Calculated properties

Calculations on CsKGe2Br6 in Pm, no. 6 with r²SCAN+D3(BJ) yield an electron effective mass of 0.59 electron masses.
Calculations on ordered SnS0.5Se0.5 in P21/m, no. 11 with TASK (remark: doubtful) yield an electron effective mass of 0.26 electron masses.
Calculations on La2ScAlO6 in C2/m, no. 12 with r²SCAN yield an electron effective mass of 0.90 electron masses.
With LAK, we obtain for ordered Sn0.75Si0.25O2 in P2/m, no. 10 an electron effective mass of 0.27 electron masses.
With r²SCAN, we obtain for Pb2AlBiO6 in Fm-3m, no. 225 an electron effective mass of 0.24 electron masses.
With r²SCAN, we obtain for Li2VNbO6 in P4/m, no. 83 (in the Li2TaNbO6 lattice) (remark: doubtful) an electron effective mass of 0.53 electron masses.
Calculations on ScPb2NbO6 in Pmm2, no. 25 (-1.6% [010] uniaxial strain) with r²SCAN (remark: doubtful) yield an electron effective mass of 0.94 electron masses.
With GGA-PBEsol, we obtain for KTlCl2 in P-3m1, no. 164 (in the KTlBr2 lattice) an electron effective mass of 0.47 electron masses.
With GGA-PBEsol, we obtain for LaLuAl2O6 in I-42m an electron effective mass of 0.72 electron masses.
With GLLB-SC, we obtain for ordered Ga0.5Al0.5P in R3m, no. 160 an electron effective mass of 0.28 electron masses.
Calculations on SnGe2SiO8 in Cmm2, no. 35 with GGA-PBEsol yield an electron effective mass of 0.23 electron masses.
Calculations on Al3P2As in P3m1, no. 156 with GGA-PBEsol yield an electron effective mass of 0.32 electron masses.
Calculations on PbSnCSe in R3m, no. 160 (under an applied pressure of 2 GPa) with r²SCAN yield an electron effective mass of 0.39 electron masses.
With AM05, we obtain for SnGeSi2O8 in Pmmm, no. 47 an electron effective mass of 0.30 electron masses.
With r²SCAN, we obtain for CsRbSnBrI5 in Imm2, no. 44 an electron effective mass of 0.26 electron masses.
Calculations on Cd2Nb2O7 in Fd-3m, no. 227 with GGA-PBE yield an electron effective mass of 0.33 electron masses.
Calculations on Li2MgSi2O6 in R-3, no. 148 (under an applied pressure of 9 GPa) with PBE+D3 yield an electron effective mass of 0.51 electron masses.
With vdW-DF-cx, we obtain for ZnTlGaO4 in R3m (+2% uniaxial strain along [11-20], other dimensions held) (remark: doubtful: the gap is so narrow that the bands may be inverted) an electron effective mass of 0.10 electron masses.
Calculations on thortveitite-type In2Ge2O7 in C2/m, no. 12 (shear strain of +3.6% between the [100] and [010] directions) with GGA-PBEsol yield an electron effective mass of 0.23 electron masses.
With WC, we obtain for Mg3Be3Zn2S8 in C2/m, no. 12 an electron effective mass of 0.63 electron masses.
With PBEsol+D3(BJ), we obtain for rock salt KBr in Fm-3m, no. 225 (under an applied pressure of 2 GPa) an electron effective mass of 0.35 electron masses. Experiment gives KBr (Fm-3m) at ambient pressure an electron mass of 0.7 m_e (polaron mass, low temperature, cyclotron resonance).
Calculations on Ga3P2As in Cc, no. 9 (-3% (001) biaxial strain, out-of-plane dimension fixed) with DFT-LDA (remark: doubtful) yield an electron effective mass of 0.37 electron masses.
With r²SCAN, we obtain for MgCdZnO3 in Cm, no. 8 (+1.5% (001) biaxial strain, out-of-plane dimension fixed) an electron effective mass of 0.22 electron masses.
With PBE+D3(BJ), we obtain for Mo4SSeTe6 in Pm, no. 6 (+0.5% [010] uniaxial strain) (remark: doubtful) an electron effective mass of 0.56 electron masses.